First-principles data

r²SCAN+rVV10 run on polar o-phase (Pca21) HfO2 (111) film with 2 layers of metal ions and vacuum on both sides, polar axis c, with 4 × (O replaced by 2 F) on each face per 45 Å² cell, faces named by its polarization as cut (remark: not checked against measurements; the film left that phase as it relaxed, and what it became depends on the search; the phase may yet survive in DFT) finished: mean bond length of F bound to 1 cation (at the polarization's negative face) = 1.88 Å, mean Bader charge of F bound to 1 cation (at the polarization's negative face) = -0.65 e, mean bond length of F bound to 2 cations (at the polarization's negative face) = 2.12 Å, mean Bader charge of F bound to 2 cations (at the polarization's negative face) = -0.74 e, mean bond length of F bound to 3 cations (at the polarization's negative face) = 2.30 Å, mean Bader charge of F bound to 3 cations (at the polarization's negative face) = -0.76 e
r²SCAN+rVV10 run on T-phase (P42/nmc) Hf0.5Zr0.5O2 (101) film with 5 layers of metal ions and vacuum on both sides, indexed on a 3.6 × 3.6 × 5.2 Å cell, Hf and Zr in alternate planes, with 4 HF taken up on each face per 45 Å² cell (remark: not checked against measurements; it may have no barrier to the lower form; sensitive to the arrangement of H; only metastable) finished: mean bond length of F bound to 1 cation (at the face with the lower vacuum level) = 1.98 Å, mean Bader charge of F bound to 1 cation (at the face with the lower vacuum level) = -0.73 e, mean bond length of F bound to 2 cations (at the face with the lower vacuum level) = 2.20 Å, mean Bader charge of F bound to 2 cations (at the face with the lower vacuum level) = -0.78 e, mean bond length of O bound to 3 cations (at the face with the lower vacuum level) = 2.07 Å, mean Bader charge of O bound to 3 cations (at the face with the lower vacuum level) = -1.29 e
r²SCAN+rVV10 run on I41/amd TiO2 (anatase) as a freestanding (112) slab 6 cation layers thick, with 1 × (O replaced by 2 F) on each face per 29 Å² cell (remark: not checked against measurements) finished: mean bond length of F bound to 1 cation (at the surface) = 1.77 Å, mean Bader charge of F bound to 1 cation (at the surface) = -0.60 e, mean bond length of F bound to 2 cations (at the surface) = 1.99 Å, mean Bader charge of F bound to 2 cations (at the surface) = -0.71 e, mean bond length of O bound to 2 cations (at the surface) = 1.82 Å, mean Bader charge of O bound to 2 cations (at the surface) = -0.99 e
r²SCAN+rVV10 run on freestanding (101)-oriented rutile SnO2 (P42/mnm) film 6 cation layers thick, with 3 HF taken up on each face per 27 Å² cell (remark: not checked against measurements) finished: mean bond length of F bound to 1 cation (at the surface) = 1.96 Å, mean Bader charge of F bound to 1 cation (at the surface) = -0.75 e, mean Bader charge of FH bound to no cations (at the surface) = 0.01 e, mean bond length of O bound to 3 cations (at the surface) = 2.05 Å, mean Bader charge of O bound to 3 cations (at the surface) = -1.30 e, mean bond length of OH bound to 2 cations (at the surface) = 2.06 Å